Computed values

CuAl2 (space group I4/mcm), free-standing 0.99 nm thick (110) film, 9 atomic layers, both faces Al-terminated and cut 1.35 Å above the next Al layer, with 4.9 N atoms/nm² adsorbed in an ordered layer on the top face by PBEsol on rescaled r²SCAN geometries → electronic density of states D(E_F) per atom of the conducting material 0.366 states/(eV atom)
bare (100) surface of TiN, ordered monolayer of the thiol C11H24S (R-SH → RS* + ½ H2, R = undecyl), 3.74 molecules per nm², 1 per cell by optB88-vdW on rev-vdW-DF2 geometries (remark: this kind of calculation missed its lab check; such changes were mostly too negative; noisy by about 0.05 eV) → ΔWF upon coating 0.95 eV
bare (0001)-oriented ruthenium surface, Ru atom (in C10H9Ru; bonded to 8 C, and to 3 Ru of the surface) of reacted RuCp2 (split into C10H9Ru (on Ru) and H (on Ru)), coverage 0.99 per nm² by PBEsol ΔSCF on r²SCAN+rVV10 geometries (remark: its lab check passed, but had no case like this; other products may be lower; less sure for a transition metal in a compound) → Ru 3d5/2 XPS peak position on a Fermi-referenced binding-energy scale calibrated with one measured line 280.04 eV, Ru 3d5/2 binding energy shift relative to the substrate peak 0.04 eV
gaseous PtO(OH), name: hydroxooxoplatinum by CCSD(T)//ωB97X-D3(BJ) (remark: not checked against measurements) → VDE (anion) 2.95 eV
the aqueous cleavage of the Si-O bond of SiF3-OSiH3 (a cluster model of SiO2) by H2PO4⁻, 3 further explicit waters, etchant at 1 mol/L, associative path by ωB97M-V/SMD//B3LYP-D4 (remark: this method missed its lab check) → E_el(TS4, H transfer) − E_el(separated reactants) -57.2 kJ/mol, E(adduct INT4) − E(separated reactants) -69.0 kJ/mol, ΔE_elec of TS5 (Si-O bond rupture) relative to infinitely separated reactants -51.5 kJ/mol, product complex (PC) electronic energy relative to infinitely separated reactants -70.9 kJ/mol
gas-phase negative ion formation via e⁻ + CCl3I → CCl2I + Cl⁻ by PBE0-D3(BJ)//ωB97X-D3(BJ) (remark: not checked against measurements) → 0 K thermochemical threshold energy -0.77 eV
Sn-substituted HfO2 with the tetragonal P42/nmc structure and an Sn cation fraction of 25%, stress-free, one quasi-random Hf24Sn8O64 cell by r²SCAN+rVV10 (remark: the tetragonal cell is distorted, and is tetragonal only on average) → mean Bader net atomic charge on tin 2.59 e, mean Bader net atomic charge on hafnium 2.74 e, mean Bader net atomic charge on oxygen -1.35 e
non-crystalline SiO2 with 4.1 surface OH groups per square nanometer, reaction [CH3O3S]* + Hf(NMe2)4 → NMe2* + [CH3O3S]Hf(NMe2)3 (Hf(NMe2)4 = tetrakis(dimethylamido)hafnium) at a full inhibitor layer of methanesulfonic acid (bound by MeSO3H + OH* → CH3SO3* + H2O; 3.4 per nm²), less one molecule per cell,, 1.45 nm² cell, gas at 10 Pa by transition-state theory on HSE06-D3(BJ)//r²SCAN+rVV10 (remark: not checked against measurements; a higher saddle may lie on the way; an unconfirmed saddle; one patch of a glass that a learned potential made; the separated products may be too high; the slab has a lower form; with estimated vibrations) → log10 of the net turnover frequency in s⁻¹ at 150 °C, neglecting competing reactions -0.2, log10 of the net turnover frequency in s⁻¹ at 250 °C, neglecting competing reactions -1.0, log10 of the net turnover frequency in s⁻¹ at 350 °C, neglecting competing reactions -1.6
Si(111), with one CH3 on each top Si atom, recoil ejection of Si(CH3) from the surface, kick along the outward normal to the group Si(CH3) as a whole, which has 3 Si-Si bonds to the surface and whose Si lies 2.30 Å below the highest atom, 1.15 nm² cell at 0 K, one trajectory after a recoil of 8.971 eV by r²SCAN molecular dynamics → ΔPE at 120.76 fs 7.27 eV, ΔPE at 152.26 fs 7.30 eV
amorphous phase of In-Ga-Zn-O with 1:2:1 cation stoichiometry, Ga atom (bonded to 4 O; 3.16 Å from the defect) at an O vacancy (charge +2; the missing O was bonded to 2 In and 1 Ga; nearest metals In at 2.4 Å, Ga at 2.6 Å, Ga at 2.8 Å, In at 3.0 Å and Ga at 3.2 Å) by r²SCAN (remark: not checked against measurements; a learned potential made the glass; without the cell's charged background, about 0.2 eV higher per unit of positive charge; with the core hole its sign may differ) → initial-state ΔBE(Ga 1s) vs. the Ga mean in the defect-free film -0.12 eV, initial-state Ga 1s core-level shift (CLS) from the same atom's binding energy in the pristine structure 0.10 eV
the gas-phase dissociative ionization e⁻ + AsN → As + N⁺ + 2 e⁻, parent molecule: arsenic mononitride by ωB97M-V//ωB97X-D3(BJ) → 0 K thermochemical threshold energy 19.18 eV
a free-standing (001) film of 2 cation layers cut from polar orthorhombic (Pca21) Hf0.5Zr0.5O2, polar axis c, Hf and Zr in alternate planes, with 1 × (F⁻ added on the positive face and O replaced by F on the negative face) per 26 Å² cell by r²SCAN+rVV10 (remark: not checked against measurements; it may have no barrier to the lower form; only metastable) → mean cation q_Bader (cation layer 1 from the +P face) 2.62 e, mean cation q_Bader (cation layer 2 from the +P face) 2.64 e
Pt (111), bare, tricarbonyl(2,3-dimethylbutadiene)ruthenium adsorbed, 1.07 nm² cell by r²SCAN+rVV10 (remark: its electronic state is in doubt; the adsorbed molecule has a nearly broken bond) → adsorption energy of the intact molecule, negative when bound -3.13 eV
amorphous In-Ga-Zn oxide (In:Ga:Zn = 1:3:2), O vacancy holding one H (charge 0; as H on metal; the missing O was bonded to 2 Ga and 1 Zn; nearest metals Zn at 1.4 Å, Ga at 1.9 Å, Ga at 2.3 Å, Zn at 3.1 Å and Zn at 3.7 Å) by HSE06 on r²SCAN geometries (remark: not checked against measurements; a learned potential made the glass; this form is never the stable one in HSE06) → rms EPR linewidth ΔB_rms (whole pattern, In, Ga and H hyperfine structure) 58.1 mT, rms width of the whole ESR spectrum from In, Ga and H hyperfine coupling with the dominant nucleus omitted 3.9 mT, PR_spin (fraction of cell, ≈170 atoms) 0.037
amorphous phase of In-Ga-Zn-O with 4:2:3 cation stoichiometry, Zn atom (bonded to 4 O at 1.87 to 2.13 Å), defect-free, quenched sample 6 by LAK on r²SCAN geometries (remark: such values missed their lab check; a learned potential made the glass) → nuclear quadrupole coupling constant C_Q of ⁶⁷Zn 36.2 MHz
anatase (titanium dioxide), Fe incorporated on the Ti sublattice, in its lowest form at each charge by DD-r²SCAN (remark: not checked against measurements) → E(-/2-) - E_VBM 3.98 eV, d(E_T − E_V)/dp, -1/-2 level 18 meV/GPa, pressure dependence of the (-1/-2) level depth below E_C, d(E_C − E_T)/dP -20 meV/GPa
WF6 adsorbed on a free monolayer of h-BN, coverage 0.74 per nm², intact by r²SCAN+rVV10 (remark: not checked against measurements) → binding energy to the surface (negative if bound) -0.28 eV
amorphous form of InGaZnO4, Zn atom (bonded to 4 O; 3.15 Å from the defect) at an O vacancy (charge 0; the missing O was bonded to 2 In, 1 Ga and 1 Zn; nearest metals In at 1.8 Å, Zn at 1.9 Å, Ga at 2.2 Å, In at 2.7 Å and Zn at 3.2 Å) by LAK on r²SCAN geometries (remark: such values missed their lab check; a learned potential made the glass) → nuclear quadrupole coupling constant C_Q of ⁶⁷Zn 23.4 MHz
short-circuited Ir/o-Hf0.5Zr0.5O2/Ir heterostructure (polar Pca2_1 phase, all layers (111)-oriented), 6 cation planes thick, ordered alloy, fcc Ir strained to fit the film, abrupt single-domain model, polarization counted from cubic fluorite by TASK on r²SCAN+rVV10 geometries (remark: the same calculation in r2SCAN+rVV10 missed its lab check; includes any change in the interface's bonding) → ferroelectric modulation of the electron barrier height (polarisation away from minus towards the electrode) -0.14 eV
chlorine substituting for oxygen in amorphous indium gallium oxide with In:Ga = 3:1, charge -1, as a chloride ion, with two electrons trapped near it, with Cl bonded to Ga at 2.49 Å by r²SCAN (remark: a learned potential made the glass; the ion has left its site, so it's more like an interstitial near a neutral vacancy; in a larger cell the conduction band may take its electrons) → highest harmonic wavenumber of the defect with the host atoms frozen 224 cm-1, atoms-in-molecules (AIM) charge on that chlorine atom -0.70 e
organosilicate glass (SiCOH) with two methyl groups to three Si (modelled as Si27C18O45H54), reaction Si-O + HCl → Si-Cl + H-O of one molecule with one Si-O bond, at one 1.62 Å bond picked as typical, with the attacked Si bonded to 4 O, and the leaving O to 2 Si at an angle of 145° to the bond, in the product by r²SCAN+rVV10 (remark: the glass is a bond-switching model) → r(Si_attacked–O_leaving) 3.45 Å, Si–Cl_mol distance at the attacked Si 2.07 Å, r(Cl_mol···H_transferred) 2.21 Å, distance between the leaving-group oxygen and the transferring hydrogen 0.97 Å
the reaction Ta((CH3)3CN)(N(CH3)2)3(NH)* → Ta((CH3)3CN)(N(CH3)2)3* + NH* on N-terminated ε-TaN(10-11) by harmonic transition-state theory on RPBE//rev-vdW-DF2 (remark: the saddle has no imaginary mode on a rigid slab; the barrier may be too low, as DFT didn't follow the whole path) → 200 °C forward rate constant, log10(k/s⁻¹) 8.8, 300 °C forward rate constant, log10(k/s⁻¹) 9.3, 400 °C forward rate constant, log10(k/s⁻¹) 9.7, log10(k_rev/s⁻¹) at 300 °C, per site at unit coverages 3.8
bixbyite In2O3(111) ALD starting surface with 3.4 bridging hydroxyls (OH) per nm², reaction OH* + MeSO3H → O3SMe* + H2O (surface group's replacement), 1.78 nm² cell by RPBE//r²SCAN+rVV10 (remark: not checked against measurements) → reaction energy ΔE, separated reactants → separated products, at the most favorable site found -0.82 eV
aqueous Si-N bond scission in SiF3-NH2 (a cluster representing silicon nitride) by HF in the presence of H3O⁺, 3 further explicit waters, etchant at 1 mol/L, its parts already together, associative path by DLPNO-CCSD(T)/CBS//B3LYP-D4 plus ωB97M-V/SMD solvation (remark: this method missed its lab check; the change with temperature is unreliable; ωB97M-V's Si-N barriers are far below those from measured etch rates) → log10 of the pseudo-first-order Eyring rate constant per bond in s⁻¹ at 80 °C and 1 mol/L preassociated etchant 2.2